DFT results

CaPd4Bi (F-43m) by r²SCAN => mean Bader basin volume (Ca) 12.9 Å³, mean Bader basin volume (Pd) 18.6 Å³, mean Bader basin volume (Bi) 24.8 Å³
double perovskite Ca2InTaO6 by r²SCAN => mean Bader basin volume (Ca) 11.6 Å³, mean Bader basin volume (In) 11.3 Å³, mean Bader basin volume (Ta) 8.9 Å³, mean Bader basin volume (O) 13.6 Å³
Cu5Au (Amm2) by r²SCAN => mean Bader basin volume (Cu) 11.7 Å³, mean Bader basin volume (Au) 17.4 Å³
Sr2Pd3ZnSn4 (P-4m2) by r²SCAN => mean Bader basin volume (Sr) 19.8 Å³, mean Bader basin volume (Pd) 24.6 Å³, mean Bader basin volume (Zn) 18.6 Å³, mean Bader basin volume (Sn) 25.4 Å³
Ge3O4 (Pbam) by r²SCAN => mean Bader basin volume (Ge) 13.4 Å³, mean Bader basin volume (O) 12.6 Å³
ScIr2Zn (P4/mmm) by r²SCAN => mean Bader basin volume (Sc) 9.0 Å³, mean Bader basin volume (Ir) 19.8 Å³, mean Bader basin volume (Zn) 11.2 Å³
Pd3Sb (Pmmn) by r²SCAN => mean Bader basin volume (Pd) 15.8 Å³, mean Bader basin volume (Sb) 17.4 Å³
AuCr2S4 (Fd-3m) by r²SCAN => mean Bader basin volume (Au) 23.2 Å³, mean Bader basin volume (Cr) 9.7 Å³, mean Bader basin volume (S) 21.5 Å³
CsCeSiSe4 (P212121) by r²SCAN+rVV10 => mean Bader basin volume (Cs) 39.2 Å³, mean Bader basin volume (Ce) 21.3 Å³, mean Bader basin volume (Si) 7.8 Å³, mean Bader basin volume (Se) 37.0 Å³
In3PaF8 (Pm-3m) by r²SCAN => mean Bader basin volume (In) 28.4 Å³, mean Bader basin volume (Pa) 15.0 Å³, mean Bader basin volume (F) 15.3 Å³
C16H16N2O5S (P-1) by r²SCAN+rVV10 => mean Bader basin volume (C) 9.5 Å³, mean Bader basin volume (H) 5.9 Å³, mean Bader basin volume (O) 17.6 Å³, mean Bader basin volume (N) 14.9 Å³, mean Bader basin volume (S) 5.8 Å³
Sr3AgSn3 (C2/m) by r²SCAN => mean Bader basin volume (Sr) 21.9 Å³, mean Bader basin volume (Ag) 28.6 Å³, mean Bader basin volume (Sn) 42.5 Å³
Pa2O2Se2S (R-3m) by r²SCAN+rVV10 => mean Bader basin volume (Pa) 17.1 Å³, mean Bader basin volume (O) 10.4 Å³, mean Bader basin volume (Se) 30.0 Å³, mean Bader basin volume (S) 23.3 Å³
Pd2PtAg (Cmmm) by r²SCAN => mean Bader basin volume (Pd) 15.0 Å³, mean Bader basin volume (Pt) 17.2 Å³, mean Bader basin volume (Ag) 14.5 Å³
CaNiGe2O6 (P21/c) by r²SCAN+U => mean Bader basin volume (Ca) 11.9 Å³, mean Bader basin volume (Ni) 8.8 Å³, mean Bader basin volume (Ge) 7.4 Å³, mean Bader basin volume (O) 13.5 Å³
Ti6Ga2N (P4/mmm) by r²SCAN => mean Bader basin volume (Ti) 12.5 Å³, mean Bader basin volume (Ga) 23.5 Å³, mean Bader basin volume (N) 11.5 Å³
ScNi12Sn3 (P4/mmm) by r²SCAN => mean Bader basin volume (Sc) 9.3 Å³, mean Bader basin volume (Ni) 12.2 Å³, mean Bader basin volume (Sn) 14.7 Å³
Y2Pt4InGa3 (P-4m2) by r²SCAN => mean Bader basin volume (Y) 15.6 Å³, mean Bader basin volume (Pt) 24.3 Å³, mean Bader basin volume (In) 17.9 Å³, mean Bader basin volume (Ga) 14.4 Å³
C14H12N2O8 (P-1) by r²SCAN+rVV10 => mean Bader basin volume (C) 8.2 Å³, mean Bader basin volume (H) 3.7 Å³, mean Bader basin volume (O) 16.2 Å³, mean Bader basin volume (N) 12.6 Å³
Sc6AuZn5 (Cmmm) by r²SCAN => mean Bader basin volume (Sc) 12.0 Å³, mean Bader basin volume (Au) 30.7 Å³, mean Bader basin volume (Zn) 24.0 Å³
BaMgIn (C2/m) by r²SCAN => mean Bader basin volume (Ba) 32.3 Å³, mean Bader basin volume (Mg) 20.6 Å³, mean Bader basin volume (In) 48.7 Å³
Li6MnFe(CO3)2(PO4)2 (Pm) by r²SCAN+U => mean Bader basin volume (Li) 3.4 Å³, mean Bader basin volume (Mn) 10.2 Å³, mean Bader basin volume (Fe) 10.0 Å³, mean Bader basin volume (C) 3.4 Å³, mean Bader basin volume (P) 2.8 Å³, mean Bader basin volume (O) 15.4 Å³
MnV5(PO4)6 (P1) by r²SCAN+U => mean Bader basin volume (Mn) 9.7 Å³, mean Bader basin volume (V) 8.3 Å³, mean Bader basin volume (P) 2.8 Å³, mean Bader basin volume (O) 14.9 Å³
CaAg3Zn2 (Cmcm) by r²SCAN => mean Bader basin volume (Ca) 15.8 Å³, mean Bader basin volume (Ag) 23.0 Å³, mean Bader basin volume (Zn) 17.0 Å³